Calculated properties

We ran SevenNet-l3i5 (machine-learned potential) on palladium gold nitride (PdAu3N) (Pm-3m) and found that its bulk modulus B is 200 GPa. When hafnium ruthenium nitride (HfRuN) (P4/nmm) is calculated with HSE06, the average DOS within approximately ±0.2 eV of the Fermi level is 0.368 states/eV per atom.